Computed values

formula  space group  theory  result
orthorhombic ScPtCu  Cmcm, No. 63  r²SCAN  nearest neighbours (Cu–Cu) 2.66 Å; nearest neighbours (Sc–Pt) 2.66 Å
rhombohedral Li₂BaMg₂Si₂  R3̄m, No. 166  r²SCAN  nearest neighbours (Li–Si) 2.64 Å; nearest neighbours (Mg–Si) 2.76 Å; nearest neighbours (Ba–Mg) 3.55 Å
Sc2RhGa5  I4/mmm  r²SCAN  nearest neighbours (Ga–Ga) 2.83 Å; nearest neighbours (Sc–Ga) 2.83 Å; nearest neighbours (Sc–Rh) 2.83 Å
monoclinic NaBaSbSe₃  P2₁/c, No. 14  r2SCAN+rVV10  nearest neighbours (Sb–Se) 2.56 Å; nearest neighbours (Na–Se) 2.88 Å; nearest neighbours (Ba–Se) 3.24 Å
monoclinic Ni₆OF₁₁  Pm, No. 6  r2SCAN+U  nearest neighbours (Ni–O) 1.90 Å; nearest neighbours (Ni–F) 1.99 Å
tetragonal NiRh₄Zn₂Ge  P4/mmm, No. 123  r²SCAN  nearest neighbours (Rh–Ge) 2.57 Å; nearest neighbours (Rh–Zn) 2.57 Å; nearest neighbours (Ni–Rh) 2.58 Å
tetragonal LaSc₃Zn₂  P4/mmm, No. 123  r²SCAN  nearest neighbours (Sc–Zn) 2.89 Å; nearest neighbours (La–La) 3.39 Å
trigonal LaPtCrO₆  P3̄1c, No. 163  r²SCAN  nearest neighbours (Cr–O) 1.88 Å; nearest neighbours (Pt–O) 1.98 Å; nearest neighbours (La–O) 2.45 Å
tetragonal Cs₂TcClF₅  I4mm, No. 107  r²SCAN  nearest neighbours (Tc–F) 1.93 Å; nearest neighbours (Tc–Cl) 2.36 Å; nearest neighbours (Cs–F) 3.26 Å
monoclinic SrCa₄Au₂  P2₁/m, No. 11  r²SCAN  nearest neighbours (Ca–Au) 2.99 Å; nearest neighbours (Sr–Au) 3.21 Å
orthorhombic PdCuZn₃  Pnma, No. 62  r²SCAN  nearest neighbours (Cu–Zn) 2.51 Å; nearest neighbours (Pd–Zn) 2.63 Å
Zr2MoAl3  R-3m  r²SCAN  nearest neighbours (Al–Al) 2.66 Å; nearest neighbours (Mo–Al) 2.67 Å; nearest neighbours (Zr–Al) 3.10 Å
orthorhombic CaLa₂Sn₅  Cmcm, No. 63  r²SCAN  nearest neighbours (Sn–Sn) 3.04 Å; nearest neighbours (Ca–Sn) 3.11 Å; nearest neighbours (La–Sn) 3.32 Å
tetragonal Nb₄MoSn₂Si  I4/mcm, No. 140  r²SCAN  nearest neighbours (Mo–Mo) 2.55 Å; nearest neighbours (Si–Si) 2.55 Å; nearest neighbours (Nb–Si) 2.68 Å; nearest neighbours (Mo–Sn) 2.77 Å
rhombohedral Rb₃Ho₃HfS₈  R3̄m, No. 166  r2SCAN+rVV10  nearest neighbours (Hf–S) 2.58 Å; nearest neighbours (Ho–S) 2.71 Å; nearest neighbours (Rb–S) 3.29 Å
RhHf2N2  I4/mmm  r²SCAN  nearest neighbours (Rh–N) 2.10 Å; nearest neighbours (Hf–N) 2.22 Å
Ba4Np3S10  I4/mmm  r2SCAN+rVV10  nearest neighbours (Np–S) 2.61 Å; nearest neighbours (Ba–S) 3.04 Å
OsF6  Pnma  r2SCAN+rVV10  nearest neighbours (Os–F) 1.83 Å
monoclinic KCaAsS₄  P2₁/m, No. 11  r2SCAN+rVV10  nearest neighbours (As–S) 2.15 Å; nearest neighbours (Ca–S) 2.86 Å; nearest neighbours (K–S) 3.20 Å
La7CoPt4  Cm  r²SCAN  nearest neighbours (La–Co) 2.77 Å; nearest neighbours (La–Pt) 2.92 Å
monoclinic NiWO₄  C2/m, No. 12  r2SCAN+U  nearest neighbours (W–O) 1.74 Å; nearest neighbours (Ni–O) 1.98 Å
trigonal TlPbScCl₆  P3̄1c, No. 163  r2SCAN+rVV10  nearest neighbours (Sc–Cl) 2.50 Å; nearest neighbours (Pb–Cl) 2.88 Å; nearest neighbours (Tl–Cl) 3.15 Å
orthorhombic Li₂Cr₂SnO₆  Cmce, No. 64  r2SCAN+U  nearest neighbours (Cr–O) 1.98 Å; nearest neighbours (Li–O) 2.00 Å; nearest neighbours (Sn–O) 2.03 Å
tetragonal Y₂RuGa₄Ge₂  I4/mmm, No. 139  r²SCAN  nearest neighbours (Ru–Ga) 2.50 Å; nearest neighbours (Ga–Ge) 2.89 Å; nearest neighbours (Y–Ge) 2.96 Å
triclinic NbI₃BrCl  P1̄, No. 2  r2SCAN+rVV10  nearest neighbours (Nb–Cl) 2.33 Å; nearest neighbours (Nb–Br) 2.47 Å; nearest neighbours (Nb–I) 2.65 Å
Rb2HgTcCl6  C2/m  r2SCAN+rVV10  nearest neighbours (Tc–Cl) 2.36 Å; nearest neighbours (Rb–Cl) 3.34 Å; nearest neighbours (Hg–Cl) 3.53 Å
tetragonal La₂NiIr₄As₃  P4̄m2, No. 115  r²SCAN  nearest neighbours (Ir–As) 2.41 Å; nearest neighbours (Ni–Ir) 2.46 Å; nearest neighbours (La–Ir) 3.22 Å
tetragonal BaRhSnGe  P4/nmm, No. 129  r²SCAN  nearest neighbours (Rh–Ge) 2.45 Å; nearest neighbours (Sn–Sn) 2.98 Å; nearest neighbours (Ba–Ge) 3.44 Å
Cs2Np2SnSe6  C2/m  r2SCAN+rVV10  nearest neighbours (Np–Se) 2.84 Å; nearest neighbours (Sn–Se) 2.96 Å; nearest neighbours (Cs–Se) 3.60 Å
orthorhombic Sc₂ZrZn₂  Cmcm, No. 63  r²SCAN  nearest neighbours (Sc–Zn) 2.84 Å; nearest neighbours (Zr–Zn) 2.91 Å
triclinic Fe₂₁O₂₃  P1, No. 1  r2SCAN+U  nearest neighbours (Fe–O) 1.98 Å
Na3Ag3CuF8  C2/m  r2SCAN+U  nearest neighbours (Cu–F) 1.94 Å; nearest neighbours (Na–F) 2.23 Å; nearest neighbours (Ag–F) 2.39 Å